First-principles data

Q: What does DFT-PBE give for AlScYLaO₆ (space group I-4) (remark: doubtful: it includes the strain energy of another functional's geometry)?
A: The mixing energy relative to LaYAl₂O₆ and LaYSc₂O₆ in the I-42m structure is -2.339 meV/atom.